First-principles data

PBEsol predicts that Y2ZnSnN4 (space group Pm) (remark: without LO-TO splitting) has an ω_max(Γ) of 605 cm-1.
PET-OMat-S (machine-learned potential) predicts that Ge3Si3C4 (space group Imm2) (remark: without LO-TO splitting) has an ω_max(Γ) of 713 cm-1.